DFT results

[transition-state theory on r²SCAN+rVV10] densified SiO2 glass, one H2 molecule (remark: not checked against measurements; the glass is a bond-switching model; uncertain by an order of magnitude or more; a real film may be far more permeable): log10 of the permeability in mol/(m s Pa) (dilute gas, 25 °C, median over 5 cells) = -27.0, log10 of the permeability in mol/(m s Pa) (dilute gas, 200 °C, median over 5 cells) = -21.9, log10 of the permeability in mol/(m s Pa) (dilute gas, 400 °C, median over 5 cells) = -19.2, log10 of the permeability in mol/(m s Pa) (dilute gas, 900 °C, median over 5 cells) = -16.5